Computed values

rev-vdW-DF2 gives Mo1 Ta1 (R-3m) (+1.5% biaxial strain in the (0001) plane) a cell volume per atom of 17.0 Å³ per atom. RPBE predicts that O8 Si2 V1 Y1 (I-4m2) (on the lattice of InSi2VO8) has a hole eff. mass (directional harmonic avg.) of 2.400 mₑ.